Computed values

BaAu₂GeSe₄ in C222₁
functional: r²SCAN+rVV10
energy of formation: -0.79 eV per atom

VSCl in I4̄m2
functional: DFT (r2SCAN)
energy of formation: -1.40 eV per atom

Heusler Cu₂ZrIn
functional: DFT (r2SCAN)
energy of formation: -0.28 eV per atom

Er₂Ir₃Sn₅ in Cmc2₁
functional: DFT (r2SCAN)
energy of formation: -0.67 eV per atom

ordered In₀.₂₅Al₀.₇₅Te in P6₃mc
functional: DFT (r2SCAN)
energy of formation: -0.46 eV per atom

Cu₂CdSiTeS₃ in Pmn2₁
functional: DFT (r2SCAN)
energy of formation: -0.51 eV per atom

ordered Sc₄.₅Al₁.₅N in P3̄m1
functional: DFT (r2SCAN)
energy of formation: -0.90 eV per atom

zinc blende CaSe
functional: DFT (r2SCAN)
energy of formation: -2.02 eV per atom
experiment: CaSe (Fm-3m): formation enthalpy = -88 kcal/mol, or -1.91 eV/atom (298 K)

HgZn₂Te₃ in Imm2
functional: DFT (r2SCAN)
energy of formation: -0.44 eV per atom

SrCaMn(PO₄)₂ in P1̄
functional: r²SCAN+U
energy of formation: -2.96 eV per atom

Sc₆N₅ in C2/m
functional: DFT (r2SCAN)
energy of formation: -2.00 eV per atom

Ba₂NiTeO₆ in Fm3̄m
functional: r²SCAN+U
energy of formation: -2.20 eV per atom

Mn₇InN₂ in P4/mmm
functional: DFT (r2SCAN)
energy of formation: -0.32 eV per atom

FeZn₃ in Pm3̄m
functional: DFT (r2SCAN)
energy of formation: -0.02 eV per atom

olivine-type Li₂ZnCl₄
functional: DFT (r2SCAN)
energy of formation: -1.77 eV per atom

Na₃Sn₄S₈ in P2/m
functional: r²SCAN+rVV10
energy of formation: -0.77 eV per atom